According to GGA-PBEsol, a thin (110)-oriented layer of InAu2Th (thickness of about 12 Å, with substitution of the outermost Au by Hg) (remark: doubtful) has an average DOS within approximately ±0.2 eV of the Fermi level of 0.549 states/eV per atom.